First-principles data

SrPbSe2 (R-3m) / MS0 / reciprocal of the direction-averaged inverse hole effective mass: 0.358 m_0
MnAu$_2$Ag$_6$(100) slab (No. 12), 11.7 Å slab / PBEsol / electronic DOS in a window of about ±0.2 eV centered on the Fermi energy: 0.346 states/eV per atom / spin polarization P close to the Fermi level: -20.26 % / largest local magnetic moment (spin contribution): 4.051 μ_B
monoclinic InNbO$_4$, Ga$_{Nb}$, on 1 of 4 sublattice sites / HSE06 / computed largest eigenvalue gap in the neighborhood of the Fermi level: 2.579 eV / computed occupied-unoccupied gap: 2.075 eV / net μ$_{spin}$ per cell: 2 μ_B / largest local magnetic moment (spin contribution): 0.841 μ_B
Zr$_4$TiIn$_3$ (No. 139) / r2SCAN / a: 4.375 angstrom / c: 17.98 angstrom / density ρ: 7.306 g/cc / average nearest-neighbor distance: 3.091 angstrom / shortest interatomic distance: 3.090 angstrom
MgNi$_2$IrO$_6$ (No. 146) / r2SCAN+rVV10 (remark: doubtful) / largest local magnetic moment (spin contribution): 1.372 μ_B
MgAlGaHfO$_6$ (No. 146) / MACE-MPA-0 (machine-learned potential) / volume: 10.4 Å³/atom
layered LiRhO$_2$(11$\bar{2}$0) slab (No. 166), 9.1 Å slab / N12-SX / E$_{vac}$ − E$_{VBM}$: 4.79 eV
ordered KI$_{1.5}$Br$_{0.5}$ (No. 12) / r2SCAN / volume: 48.0 Å³/atom
MgLaCu2Ga2 (P-3m1), (10-10) surface, 11.0 Å film / r2SCAN / electronic DOS in a window of about ±0.2 eV centered on the Fermi energy: 0.613 states/eV per atom
IrSn (No. 164), Sb$_{Ir}$, on 1 of 18 sublattice sites / PBEsol / electronic DOS in a window of about ±0.4 eV centered on the Fermi energy: 0.460 states/eV per atom
Ta4AlGe (P4/mcc), Ti substituting for Ta, 1 in 16 / r2SCAN+SOC / electronic DOS in a window of about ±0.4 eV centered on the Fermi energy: 0.549 states/eV per atom
Sc$_5$ZrN$_6$(010) slab (No. 12), 9.5 Å slab / LDA / electronic DOS in a window of about ±0.2 eV centered on the Fermi energy: 0.199 states/eV per atom
Co$_4$RhNiAl$_6$ (No. 44) / HSE06 / electronic DOS in a window of about ±0.4 eV centered on the Fermi energy: 0.292 states/eV per atom / spin polarization P close to the Fermi level: -2.67 % / largest local magnetic moment (spin contribution): 1.331 μ_B
PdTe$_2$ (No. 164), Cl$_{Te}$, on 1 of 36 sublattice sites / r2SCAN / electronic DOS in a window of about ±0.4 eV centered on the Fermi energy: 0.468 states/eV per atom
Zr$_8$Sn, (110) slab, thickness ≈ 14 Å, indexed as {100} in the underlying cubic cell / PBEsol / a: 4.268 angstrom / b-axis length: 13.62 angstrom / average nearest-neighbor distance: 3.049 angstrom / vertical distance between the top and bottom atoms: 11.15 angstrom
Zr$_2$Ag$_3$ (No. 139) / r2SCAN / formation energy from the elements: -0.07 eV per atom
Ca$_3$Fe$_3$Si$_2$SbO$_{14}$ (No. 150) / PBE0-1/3 (remark: not the ground state) / computed largest eigenvalue gap in the neighborhood of the Fermi level: 5.660 eV / computed occupied-unoccupied gap: 5.660 eV / largest local magnetic moment (spin contribution): 4.103 μ_B
SrSn2Te3 (Pmc21), (110) surface, 12.1 Å film / r2SCAN+rVV10 / electron affinity (EA): 3.36 eV
Ca$_3$Mg$_2$Ga (No. 12) / LDA / electronic DOS in a window of about ±0.4 eV centered on the Fermi energy: 0.707 states/eV per atom
Pt$_2$NiIn$_4$(10$\bar{1}$1) slab (No. 166), 7.2 Å slab / PBEsol / computed band gap: 0.00 eV
RuPtNiAl$_3$(110) slab (No. 99), 4.3 Å slab / HISS (remark: doubtful: it includes the strain energy of another functional's geometry) / surface formation energy: 2.08 J/m^2
IrCu, (100) slab, ~11 Å slab cut parallel to {111} of the cubic parent structure, with Al occupying the outermost Cu sites / HSE06 / electronic DOS in a window of about ±0.2 eV centered on the Fermi energy: 0.551 states/eV per atom
Sb$_6$S$_4$Te$_5$ (No. 8), two-dimensional (2D) nanosheet, 2-layer / HSE06+D3(BJ) / computed band gap: 0.87 eV
Ag$_3$Cu$_5$ (No. 99), Ni$_{Ag}$ (site 2 of 3), on 1 of 12 sublattice sites / PBEsol / electronic DOS in a window of about ±0.4 eV centered on the Fermi energy: 0.316 states/eV per atom
La$_2$Ir$_4$GeAs$_3$ (No. 115) / r2SCAN / electronic DOS in a window of about ±0.4 eV centered on the Fermi energy: 0.502 states/eV per atom
(111)-oriented cubic dicesium cerium hexachloride surface (Fm-3m, no. 225), film 12.2 angstroms in thickness / MACE-MPA-0 (machine-learned potential) / surface formation energy: 0.04 J/m^2
Fe$_2$Ge(10$\bar{1}$0) slab (No. 189), 17.1 Å slab / r2SCAN / surface formation energy: 1.56 J/m^2
Ba2SrIn2As4 (C2/m), (010) surface, 4.3 Å film / HSE06 / computed band gap: 0.39 eV
ordered Rb$_{0.8}$K$_{0.2}$F (No. 87), Cs$_{Rb}$, on 1 of 12 sublattice sites / r2SCAN / computed largest eigenvalue gap in the neighborhood of the Fermi level: 6.331 eV / computed occupied-unoccupied gap: 6.331 eV
SrMg2O3 (Immm), (010) surface, 6.2 Å film / HSE06 / surface formation energy: 1.01 J/m^2
Sr$_4$Hf$_3$ZrO$_{12}$ (No. 2), P$_{O}$ (site 6 of 6), on 1 of 24 sublattice sites / r2SCAN50 (remark: doubtful) / computed largest eigenvalue gap in the neighborhood of the Fermi level: 4.514 eV
Co3CuAl4 (P4/mmm) / WC / electronic DOS in a window of about ±0.4 eV centered on the Fermi energy: 0.417 states/eV per atom